{"formula": "ordered Si₃.₅Ge₁.₅C₂", "sg": "P1", "case": "B substituting for C (site 1 of 4), 1 in every 8 substituted", "xc": "PBEsol", "DOS within ~0.4 eV of E_F [states/eV per atom]": 0.129}
{"formula": "Zr₄CoGa", "sg": "P4/mcc", "case": "(101) face, 6.2 Å thick layer", "xc": "PET-OMat-S (machine-learned potential)", "surface energy σ [J m⁻²]": 1.55}
{"formula": "ZrAuCu₃Ni", "sg": "R3m", "xc": "r2SCAN", "remark": "doubtful: the average over energy may be far from the value at the Fermi level itself, and can even change the other way", "DOS within ~0.4 eV of E_F [states/eV per atom]": 0.469}
{"formula": "CuMnGaS3", "sg": "P1", "case": "neutral S vacancy (next to 1 Cu, 1 Ga and 2 Mn), 36-atom cell", "xc": "SOGGA", "total spin magnetic moment of the cell [μB]": 0.001, "largest atomic spin magnetic moment [μB]": 4.041}
{"formula": "YScCS", "sg": "R3m", "case": "(112̄0) face, 7.1 Å thick layer", "xc": "WC", "remark": "doubtful: it includes the strain energy of another functional's geometry", "surface energy σ [J m⁻²]": 1.72}
{"formula": "Pb₆Se₅Te", "sg": "Pmmm", "case": "Br substituting for Se (site 2 of 3), 1 in every 20 substituted", "xc": "HSE06", "computed width of the largest electronic gap close to E_F [eV]": 0.631, "computed gap between the highest occupied and lowest unoccupied levels [eV]": 0.000}
{"formula": "InAl₃P₂As₂", "sg": "Cm", "case": "O substituting for P (next to 3 Al and 1 In), 1 in every 8 substituted", "xc": "LDA", "remark": "doubtful: it includes the strain energy of another functional's geometry", "ΔE_sub [eV]": -1.93}
{"formula": "SrIrSi", "sg": "P4/nmm", "xc": "r2SCAN", "volume per atom [Å³ per atom]": 24.6}